{"formula": "Al2NP", "sg": "P3m1", "case": "(11-20) facet, t_film = 5.2 Å", "xc": "DFT-PBEsol", "mean nearest-neighbour (NN) spacing [Å]": 1.967, "extent of the slab's atomic coordinates along the surface normal [Å]": 4.327, "minimum atomic pair distance r_min [Å]": 1.809}
{"formula": "ordered Mg0.5Zn0.5Te", "sg": "R3m", "case": "(11-20) facet, t_film = 4.4 Å", "xc": "DFT-r2SCAN", "mean nearest-neighbour (NN) spacing [Å]": 2.609, "extent of the slab's atomic coordinates along the surface normal [Å]": 2.827, "minimum atomic pair distance r_min [Å]": 2.566}
{"formula": "MnCrB8", "sg": "C2/m", "case": "(100) facet, t_film = 10.8 Å", "xc": "DFT-PBE", "mean nearest-neighbour (NN) spacing [Å]": 1.783, "extent of the slab's atomic coordinates along the surface normal [Å]": 9.848, "minimum atomic pair distance r_min [Å]": 1.626}
{"formula": "ordered Cd0.5Hg0.5Se0.5Te0.5", "sg": "R3m", "case": "(11-20) facet, t_film = 6.7 Å", "xc": "DFT-PBEsol", "mean nearest-neighbour (NN) spacing [Å]": 2.650, "extent of the slab's atomic coordinates along the surface normal [Å]": 5.000, "minimum atomic pair distance r_min [Å]": 2.584}
{"formula": "Ta", "sg": "Im-3m", "case": "(110) facet, t_film = 11.6 Å", "xc": "DFT-PBEsol", "mean nearest-neighbour (NN) spacing [Å]": 2.781, "extent of the slab's atomic coordinates along the surface normal [Å]": 9.085, "minimum atomic pair distance r_min [Å]": 2.767}
{"formula": "TiS2", "sg": "P-3m1", "case": "two-dimensional structure, 5-layer slab", "xc": "PBE+D3(BJ)", "mean nearest-neighbour (NN) spacing [Å]": 2.410, "thickness between the outermost atoms [Å]": 25.15, "mean interlayer spacing ⟨d⟩ [Å]": 5.568}
{"formula": "ordered PbS0.8Se0.2", "sg": "R-3m", "case": "(11-20) facet, t_film = 4.2 Å", "xc": "DFT-PBEsol", "mean nearest-neighbour (NN) spacing [Å]": 2.705, "extent of the slab's atomic coordinates along the surface normal [Å]": 2.051, "minimum atomic pair distance r_min [Å]": 2.689}
{"formula": "Na3Li3Cl4I2", "sg": "P2/m", "case": "(110) surface, 10.4 Å film", "xc": "DFT-PBEsol", "mean nearest-neighbour (NN) spacing [Å]": 2.490, "extent of the slab's atomic coordinates along the surface normal [Å]": 8.993, "minimum atomic pair distance r_min [Å]": 2.277}
{"formula": "SnHgCO", "sg": "R3m", "case": "(11-20) facet, t_film = 3.6 Å", "xc": "DFT-PBE", "mean nearest-neighbour (NN) spacing [Å]": 2.095, "extent of the slab's atomic coordinates along the surface normal [Å]": 2.558, "minimum atomic pair distance r_min [Å]": 2.070}
{"formula": "CdI2-type GeI2", "sg": "P-3m1", "case": "two-dimensional structure, 1 monolayer", "xc": "rev-vdW-DF2", "mean nearest-neighbour (NN) spacing [Å]": 3.018, "thickness between the outermost atoms [Å]": 3.531, "a-axis lattice constant [Å]": 4.239}
{"formula": "Mn3Al", "sg": "Fm-3m", "case": "(110) surface, 6.1 Å film", "xc": "DFT-PBE", "remark": "not the ground state; doubtful", "mean nearest-neighbour (NN) spacing [Å]": 2.457, "extent of the slab's atomic coordinates along the surface normal [Å]": 4.696, "minimum atomic pair distance r_min [Å]": 2.410}
{"formula": "SnAgLi2", "sg": "Fm-3m", "case": "(110) facet, t_film = 6.7 Å", "xc": "DFT (LDA)", "mean nearest-neighbour (NN) spacing [Å]": 2.668, "extent of the slab's atomic coordinates along the surface normal [Å]": 4.871, "minimum atomic pair distance r_min [Å]": 2.546}